First-principles data

| Formula | System | Method | Remark | Result |
|---|---|---|---|---|
| Nd/Al co-doped SrTiO3 perovskite (2 Nd replacing Sr and 2 Al replacing Ti per 8 f.u.) | one quasi-random cell, stress-free, space group Cm, pseudocubic axes a ≤ b ≤ c | PBEsol on r²SCAN+rVV10 geometries | not checked against measurements | avg. Ti Born effective charge (BEC, aa component) 6.95 e; mean Ti BEC along b 6.50 e; mean cc component of the Born effective charge tensor of Ti 6.50 e; avg. Al Born effective charge (BEC, aa component) 3.00 e; mean Al BEC along b 3.89 e; mean cc component of the Born effective charge tensor of Al 3.89 e |
| perovskite SrTiO3 with 1 Na for Sr and 1 Ta for Ti in 8 formula units | one quasi-random cell, stress-free, space group Cm, pseudocubic axes a ≤ b ≤ c | PBEsol on r²SCAN+rVV10 geometries | not checked against measurements | avg. Ti Born effective charge (BEC, aa component) 6.93 e; mean Ti BEC along b 6.92 e; mean cc component of the Born effective charge tensor of Ti 6.92 e; avg. Ta Born effective charge (BEC, aa component) 7.96 e; mean Ta BEC along b 7.88 e; mean cc component of the Born effective charge tensor of Ta 7.88 e |
| perovskite CaTiO3 where K substitutes for 2 Ca and Ta substitutes for 2 Ti, per 8 formula units | one quasi-random cell, stress-free, space group Cc, pseudocubic axes a ≤ b ≤ c | PBEsol on r²SCAN+rVV10 geometries | not checked against measurements | avg. Ti Born effective charge (BEC, aa component) 6.78 e; mean Ti BEC along b 6.78 e; mean cc component of the Born effective charge tensor of Ti 6.03 e; avg. Ta Born effective charge (BEC, aa component) 7.81 e; mean Ta BEC along b 7.81 e; mean cc component of the Born effective charge tensor of Ta 7.30 e |
| rutile TiO2 with 2 Mg for Ti and 4 Sb for Ti in 12 formula units | lowest arrangement found, stress-free, space group Pmmn, the ideal rutile cell's axes a ≤ b | PBEsol on r²SCAN+rVV10 geometries | not checked against measurements | avg. Ti Born effective charge (BEC, aa component) 5.28 e; mean Ti BEC along b 5.28 e; mean cc component of the Born effective charge tensor of Ti 6.04 e; avg. Sb Born effective charge (BEC, aa component) 5.46 e; mean Sb BEC along b 5.46 e; mean cc component of the Born effective charge tensor of Sb 5.06 e |